Calculated properties

Q: What does r²SCAN+rVV10 give for a surface O atom (bonded to Y, and to Mo of the adsorbate; 1.0 Å above the adsorbate-free surface's top heavy atom) beside the adsorbed product of the step O-H* + MoO2Cl2 → O-MoO2Cl* + HCl on hydroxylated cubic bixbyite Y2O3(111) (3.1 bridging OH/nm²) (0.52 nm⁻² coverage) (remark: the product may have lower forms)?
A: The bond length O-Y is 2.40 Å and the bond length O-Mo (to the adsorbate) is 1.74 Å.